Cs2Pd3PtSe6 in R-3m by r2SCAN+rVV10 -> heat of formation -0.75 eV per atom
Ca1 S2 Sr1 in R$\bar{3}$m, No. 166 by HSE -> heat of formation -2.32 eV per atom